Ba3Sc2Cu2O5S2 (space group I4/mmm, tetragonal), uniaxially strained by -0.75% along [001] by r2SCAN -> min. optical phonon freq. at Γ (imag. as negative) 43.62 cm^-1, direction-averaged optical dielectric constant 5.358, n_∞ (orientational average) 2.315, extraordinary minus ordinary refractive index -0.111
CsCl-type AuMg by AM05+SOC -> DOS within ~0.2 eV of E_F 0.286 states/eV per atom, avg. Fermi velocity v_F 12.94 10⁵ m/s